Calculations on Sr₂Ni (space group C2/m) with r2SCAN yield a ρ_calc of 3.44 g/cm³, an energy above the convex hull of competing phases of 26 meV/atom, an atomisation energy per atom of 2.75 eV/atom and an electronic DOS g(EF) of 0.63 per eV per atom. With r2SCAN, we obtain for InAl₂P₃ (space group Cc) a ρ_calc of 3.28 g/cm³, an energy above the convex hull of competing phases of 3 meV/atom and an atomisation energy per atom of 3.91 eV/atom. With r2SCAN, we obtain for Li₃Mg₄Ni (space group P4/mmm) a ρ_calc of 1.97 g/cm³, an energy above the convex hull of competing phases of 24 meV/atom, an atomisation energy per atom of 2.08 eV/atom and an electronic DOS g(EF) of 0.35 per eV per atom. With r2SCAN, we obtain for Hf₃Re₂Au (space group P4/mmm) a ρ_calc of 16.88 g/cm³, an energy above the convex hull of competing phases of -11 meV/atom, an atomisation energy per atom of 6.74 eV/atom and an electronic DOS g(EF) of 0.63 per eV per atom. With r2SCAN, we obtain for Li₄BaPb₈ (space group I4/mmm) a ρ_calc of 8.49 g/cm³, an energy above the convex hull of competing phases of 25 meV/atom, an atomisation energy per atom of 2.70 eV/atom and an electronic DOS g(EF) of 0.32 per eV per atom. With r2SCAN, we obtain for Mn₃FeCo₄ (space group P4/mmm) a ρ_calc of 8.25 g/cm³, an energy above the convex hull of competing phases of 48 meV/atom, an atomisation energy per atom of 4.31 eV/atom and an electronic DOS g(EF) of 0.64 per eV per atom. With r2SCAN, we obtain for Tb₄RhIn (space group F4̄3m) a ρ_calc of 8.92 g/cm³, an energy above the convex hull of competing phases of -30 meV/atom and an electronic DOS g(EF) of 0.56 per eV per atom. Measurements on InPO4 (Cmcm) find a density of 4.9 g/cm³. Calculations on CrVO4-type InPO₄ with r²SCAN+rVV10 yield a ρ_calc of 4.85 g/cm³, an energy above the convex hull of competing phases of -69 meV/atom and an atomisation energy per atom of 5.23 eV/atom. Calculations on SrBi₃O₆ (space group R3̄) with r2SCAN yield a ρ_calc of 8.19 g/cm³, an energy above the convex hull of competing phases of 116 meV/atom, an atomisation energy per atom of 4.10 eV/atom and an electronic DOS g(EF) of 0.11 per eV per atom. With r2SCAN, we obtain for YCuSi₂ (space group Cmcm) a ρ_calc of 5.14 g/cm³, an energy above the convex hull of competing phases of 39 meV/atom and an electronic DOS g(EF) of 0.20 per eV per atom. Calculations on Ca2TiSnO6 (space group P21/c) with r2SCAN yield a ρ_calc of 4.84 g/cm³, an energy above the convex hull of competing phases of 9 meV/atom and an atomisation energy per atom of 5.88 eV/atom. Calculations on Fe₅Ga (space group Cmmm) with r2SCAN yield a ρ_calc of 7.99 g/cm³, an energy above the convex hull of competing phases of 23 meV/atom, an atomisation energy per atom of 4.43 eV/atom and an electronic DOS g(EF) of 0.52 per eV per atom. With r2SCAN, we obtain for BaZn₂O₃ (space group Cmc2₁) a ρ_calc of 5.83 g/cm³ and an energy above the convex hull of competing phases of 9 meV/atom. Calculations on MgMnN₂ (space group R3̄m) with r2SCAN yield a ρ_calc of 4.92 g/cm³, an energy above the convex hull of competing phases of -170 meV/atom and an atomisation energy per atom of 4.48 eV/atom. With r2SCAN, we obtain for ScZrSn (space group P4/nmm) a ρ_calc of 5.93 g/cm³, an energy above the convex hull of competing phases of 1 meV/atom, an atomisation energy per atom of 4.95 eV/atom and an electronic DOS g(EF) of 0.54 per eV per atom. Calculations on Ho₃RuC₄ (space group Immm) with r2SCAN yield a ρ_calc of 9.85 g/cm³, an energy above the convex hull of competing phases of 34 meV/atom and an electronic DOS g(EF) of 0.39 per eV per atom.